Computed values

Formula & Space group & Theory & Result \\
\hline
Mn$_3$Si$_6$O$_{16}$ & P$\bar{1}$ & r²SCAN+U+rVV10 & volume 12 Å³ per atom \\
Mn4N3 & I4/mmm & r²SCAN & formation energy -0.6 eV per atom \\